Calculated properties

decomposition of adsorbed Zn(C2H5)2 to adsorbed Zn(C2H5) and adsorbed C2H5 on the Co(0001) surface; harmonic transition-state theory on r2SCAN+rVV10//rev-vdW-DF2 (remark: the same calculation in rev-vdW-DF2 missed its lab check on barriers; it probably has a faster way to split; no saddle, as the path falls straight to the products; a reactant or product has no intact minimum); log10(k_rev/s⁻¹) at 300 °C, per site at unit coverages: 5.3
hydroxylated m-ZrO2(-111) with 4.5 bridging OH groups per nm², reaction O-H* + HfCl4 → O-HfCl3* + HCl (first ligand exchange), slab model with a 1.33 nm² lateral cell; ωB97M-V//r2SCAN+rVV10 (remark: not checked against measurements; a more strongly bound state lies off this path); adsorption energy before reaction (negative if bound): -3.40 eV
rutile TiO2 codoped with 1 Sr_Ti and 2 F_O per 16 f.u., lowest-energy configuration found, zero stress, space group P1; r2SCAN+rVV10 (remark: not checked against measurements; the rutile cell can't hold a distortion that may lower it); relative contribution of O orbitals to the VB edge: 0.97; CBM Ti fraction: 0.97
gaseous [W(OMe)5]2; ωB97M-V//PBE0-D3(BJ) (remark: a ground state's spin is unsure); singlet–triplet energy difference E(S) − E(T): 0.8 kJ/mol
gas-phase reaction SiCl(NH2)3 → SiCl(NH2)2 + NH2; PBE0-D3(BJ); Si-L bond length in the reactant (L = leaving ligand, bound through N): 1.705 Å; sum of Wiberg-Mayer bond orders to the leaving ligand: 0.86; relaxed force constant of the dissociating bond: 409 N/m; Q_Bader(L), L = leaving ligand, reactant geometry: -0.78 e; electronic dissociation energy to unrelaxed fragments: 469 kJ/mol
gas-phase dissociative electron attachment e⁻ + PH2Ph → PH2 + Ph⁻; B2GP-PLYP-D3(BJ)//ωB97X-D3(BJ) (remark: not checked against measurements); thermochemical threshold at 0 K: 2.44 eV
one Mg atom on free-standing graphene with a divacancy rebuilt as three pentagons and three heptagons; HSE06+rVV10 on r2SCAN+rVV10 geometries (remark: the same calculation in r2SCAN+rVV10 missed its lab check); E_bind at the most favourable binding site, free-atom reference, positive when bound: 1.03 eV; transition-state energy for penetration relative to the free atom: 4.69 eV; energy at the most stable site relative to an adatom on the pristine sheet: -0.86 eV; energy relative to an adatom on the pristine sheet at the transition state for passing through: 4.86 eV
GaP, V_Ga, charge -2, spin 1/2, about C3v symmetry, nucleus: Ga with 4 P at 2.36 to 2.37 Å, 4.5 Å from the atom with the most spin, mean of 3 alike; DD-PBE0 on HSE06 geometries (remark: the isotropic part lacks core polarization); Fermi contact term for ⁶⁹Ga: -8.90 MHz; axial hyperfine coupling constant b of ⁶⁹Ga (with A∥ = a + 2b): -0.26 MHz
amorphous Al2O3 with 7.2 OH per nm², O atom (bonded to H and S; donating an H bond to O) of intact adsorbed MeSO3H, coverage 0.90 per nm²; PBEsol ΔSCF on r2SCAN+rVV10 geometries (remark: not checked against measurements; one small patch, and a learned potential made the glass; the surface is metastable, as it has a lower form; at best metastable, as a reacted form is lower); core-level O 1s binding-energy shift (relative to O bonded to H and S in gaseous MeSO3H): -1.73 eV
the gas-phase ion-pair formation e⁻ + GaHI → GaI⁺ + H⁻ + e⁻; CCSD(T)//ωB97X-D3(BJ) (remark: not checked against measurements); thermochemical threshold at 0 K: 9.40 eV
one additional K atom in an H-free amorphous SiOC network with 9% C, net charge +1, mean of per-cell minimum-energy sites; r2SCAN meta-GGA (remark: the glass is a bond-switching model); Bader partial charge of potassium: 0.93 e; net spin magnetization: 0 Bohr magnetons
β-Ga2O3, O_i–O_i complex, lowest-energy structure taken separately for each charge; r2SCAN meta-GGA (remark: not checked against measurements); relaxation volume at charge +2, Fermi level at the top of the valence band: 15.6 Å3; relaxation volume ΔV_rel of the +2 charge state, Fermi energy at the conduction band edge: 30.0 Å3; biaxial strain coefficient of the formation energy ((001) plane, tensile strain positive) in charge state +2, Fermi energy at the valence-band maximum: -207 meV/%; strain sensitivity of the charged-state formation energy at the VBM, q = +2, uniaxial tensile stress along [100], signed per unit tensile strain: 2 meV/%
gas-phase ion-pair formation e⁻ + MoCl5(NHtBu) → MoCl4(NHtBu)⁺ + Cl⁻ + e⁻; ωB97M-V//ωB97X-D3(BJ) (remark: not checked against measurements; the neutral has a lower form); thermochemical threshold at 0 K: 6.01 eV
non-crystalline As2Se3, reaction As-Se + H2O → As-OH + H-Se of one molecule with one As-Se bond, at one 2.4 Å bond picked as typical, with the attacked As bonded to 3 Se, and the leaving Se to 1 Se and 1 As at an angle of 97° to the bond; r2SCAN+rVV10 (remark: barely checked against measurements; a learned potential made the glass; probably about 0.2 eV too low, to judge by coupled cluster on molecules); ΔE‡ (relative to the separated gas molecule and glass): 1.22 eV; E_a (from the molecule's lowest state next to the bond): 1.75 eV
the aqueous half-reaction [MoO2Cl2(OH)(H2O)]⁻ + e⁻ ⇌ [MoO2Cl2(OH)]²⁻ + H2O; r2SCAN-D4/SMD//B3LYP-D4 with 12 explicit outer waters (remark: the method's mean absolute error on like measurements is 0.30 V); standard reduction potential vs. SHE: -0.39 V
wurtzite AlN (P63mc), interstitial O, in its lowest form at each charge; DD-r2SCAN (remark: not checked against measurements); P_min (q = 0), lowest principal value of the elastic dipole tensor P_ij (P > 0 for expansion): 7.3 eV; intermediate principal elastic dipole component, charge 0 (sign convention: positive = expansive): 12.2 eV; elastic dipole tensor, max. principal value (q = 0, > 0 for expansion): 17.5 eV
low-density amorphous SiO2, reaction Si-O + H2O → Si-OH + H-O of one molecule with one Si-O bond, typical-bond average, N = 3; PBE0-D3(BJ) on r2SCAN+rVV10 geometries (remark: the same calculation in r2SCAN+rVV10 missed its lab check on reaction energies; the glass is a bond-switching model); energy change on reaction, starting from the free gas and the gas-free glass (negative when favoured): 0.41 eV
NF3 on the (0001) face of β-Si3N4 with surface densities of 6.0 nm⁻² F and 6.0 nm⁻² NH, not dissociated, surface concentration 0.67E14 cm-2; r2SCAN+rVV10; deformation energy of the substrate: 0.00 eV; E_def(adsorbate): 0.00 eV; E_int between the deformed adsorbate and surface: -0.28 eV; E_c^nl contribution to E_ads: -0.17 eV; ΔZPE_ads: 0.02 eV; harmonic wavenumber of the highest-frequency adsorbate mode: 1050 cm-1
low-density a-InGaZnO4 model with ρ = 4.75 g·cm⁻³, O atom (bonded to 1 In and 2 Ga at 1.87 to 2.29 Å), undefected host, quenched structure no. 7; HSE06 on r2SCAN geometries (remark: such values missed their lab check; a learned potential made the glass); ¹⁷O C_Q: 5.53 MHz
Br⁺ fragment ion production via e⁻ + SnBr2I → SnBrI + Br⁺ + 2e⁻ in the gas phase; CCSD(T)//ωB97X-D3(BJ) (remark: not checked against measurements); thermochemical threshold at 0 K: 13.13 eV
the gas-phase ligand exchange Rh(CH2CHCH2)3 + Al(CH3)3 → Rh(CH2CHCH2)2(CH3) + Al(CH2CHCH2)(CH3)2; ωB97M-V//ωB97X-D3(BJ); Eckart tunneling correction factor for the highest transition state at 100 °C: 1; Eckart tunneling correction factor for the highest transition state at 200 °C: 1; Eckart tunneling correction factor for the highest transition state at 300 °C: 1; Eckart tunneling correction factor for the highest transition state at 400 °C: 1
Ru(0001)-p(2×2)-O (θ = 1/4, hcp sites), C atom (in C7H9; bonded to 3 C, and to Ru of the surface) of the adsorbed product of the step Ru(EtCp)2 → Ru(EtCp)* + EtCp*, adsorbed at an areal density of 0.99/nm²; r2SCAN ΔSCF on r2SCAN+rVV10 geometries (remark: its lab check passed, but had no case like this; the product may have lower forms); C 1s core-level binding energy relative to E_F (calibrated against one experimental peak): 284.30 eV
clean Al(111), reaction MoOCl4 → MoOCl3* + Cl* (dissociative adsorption), slab model with a 1.10 nm² lateral cell; r2SCAN+rVV10 (remark: a structure isn't fully relaxed); zero-point vibrational energy (ZPVE) correction to the TS energy, relative to the separated reactants: -0.01 eV
a-Ta2O5 (4.7 OH/nm²), Mo(CO)6 adsorbed, 1.27 nm² of surface per supercell; transition-state theory on rev-vdW-DF2//r2SCAN+rVV10 (remark: not checked against measurements; one patch of a glass that a learned potential made; the slab has a lower form); Arrhenius parameter E_a of molecular desorption at 250 °C: 0.50 eV; log10 of the molecular desorption rate constant in s⁻¹ at 150 °C: 11.3; log10 of the molecular desorption rate constant in s⁻¹ at 250 °C: 12.5
Y2Au2Sn (P42/mnm), r2SCAN structure; HSE06 hybrid DFT; areal ballistic conductance for transport normal to the (001) plane: 0.346 ×10¹⁵ S/m²; areal ballistic conductance for transport normal to the (100) plane: 0.187 ×10¹⁵ S/m²; areal ballistic conductance for transport normal to the (110) plane: 0.188 ×10¹⁵ S/m²; areal ballistic conductance for transport normal to the (101) plane: 0.303 ×10¹⁵ S/m²; areal ballistic conductance for transport normal to the (111) plane: 0.281 ×10¹⁵ S/m²
Ni-terminated Ni2Si(100) surface (δ phase, cell edges b < a < c) dosed with Ni(CH2CHCH2)2 and then Si2H6 during thermal ALD of Ni2Si, doses: 10 Pa for 2 s then 100 Pa for 10 s, with 5 s purges; a mean-field microkinetic model on rev-vdW-DF2 (worse than guessing on published processes) (remark: this model missed its lab check; growth from the precursor alone may be false; the precursor already loosens a ligand as it lands; the model has no sink for the precursor's carbon, so any that stays limits growth; saturation is unsure, as dense layers rebuild the surface; self-limited growth, off the film's composition, with solid C favoured); net Ni deposition per ALD cycle at 100 °C: 2.5 atoms/nm²; net Si deposition per ALD cycle at 100 °C: 5.0 atoms/nm²
Al3Nb (No. 139), cleavage along the (110) plane, D022 structure, cut between atomic planes 1.35 Å apart, with Al outermost on one side and Nb and Al on the other; PBEsol on rescaled r2SCAN geometries (remark: not checked against measurements; may be of another magnetic state); work of cleavage into two relaxed (1×1) surfaces: 3.96 J/m^2; ideal work of separation W_sep to create two unrelaxed surfaces: 4.61 J/m^2; maximum traction under rigid separation (estimated at the r2SCAN peak-traction opening): 31.1 GPa
bare (010) surface of NiSi (space group Pnma, b < a and b < c), surface Ni atom (bonded to 4 Si, and to C and Zn of the adsorbate; 0.2 Å above the adsorbate-free surface's top heavy atom) beside reacted ZnMe2 (split into CH3Zn (on Ni and Si) and CH3 (on Si)), adsorbed at an areal density of 0.89/nm²; r2SCAN on r2SCAN+rVV10 geometries (remark: the thin slab distorts; the surface is metastable, as it has a lower form; other products may be lower); Bader charge on Ni in the ground state: -0.36 e; final-state partial charge on Ni from Bader analysis, including the charge of the core hole: 0.01 e
reaction chd* → cyclo[CH2CHCHCHCHCH]* + H* on Si-terminated tetragonal WSi2(112), chd: 1,3-cyclohexadiene; harmonic transition-state theory on RPBE//rev-vdW-DF2; lg(k_fwd/s⁻¹) at 200 °C: 2.5; lg(k_fwd/s⁻¹) at 300 °C: 4.6; lg(k_fwd/s⁻¹) at 400 °C: 6.0; log10(k_rev/s⁻¹) at 300 °C, per site at unit coverages: 4.7; log10 γ at 300 °C, γ = reaction probability per gas-surface collision: -5.8
I atom transfer from adsorbed Al(CH3)2I to the Al-terminated Al3Ti(110) surface, leaving Al(CH3)2*; RPBE//rev-vdW-DF2 (remark: an adsorbate has partly split; no saddle, as the path falls straight to the products; further bonds break past the saddle; the top lies below the separated reactants or products); activation energy along the proposed path, from the adsorbed reactant: -0.03 eV
gas-phase dissociation BMeI2⁺ (rearranged) → BMeI + I⁺; ωB97M-V//ωB97X-D3(BJ) (remark: not checked against measurements); dissociation energy D_0: 4.73 eV
amorphous In-Ga-Zn oxide (In:Ga:Zn = 1:3:2), 96 O atoms, defect-free, quenched sample 3; r2SCAN meta-GGA (remark: not checked against measurements; a learned potential made the glass); average initial-state chemical shift in O 1s binding energy for the 17 atoms coordinated to 2 Ga and 1 Zn, with respect to the mean over all oxygen atoms: -0.01 eV; average initial-state chemical shift in O 1s binding energy for the 7 atoms coordinated to 2 Ga and 2 Zn, with respect to the mean over all oxygen atoms: 0.27 eV; initial-state ΔBE(O 1s), avg. of the 7 atoms bonded to 3 Ga vs. avg. of all O: 0.01 eV; average initial-state chemical shift in O 1s binding energy for the 4 atoms coordinated to 3 Ga and 1 Zn, with respect to the mean over all oxygen atoms: 0.34 eV; average initial-state chemical shift in O 1s binding energy for the 8 atoms coordinated to 1 Ga and 2 Zn, with respect to the mean over all oxygen atoms: -0.26 eV; average initial-state chemical shift in O 1s binding energy for the 4 atoms coordinated to 2 In and 1 Ga, with respect to the mean over all oxygen atoms: -0.09 eV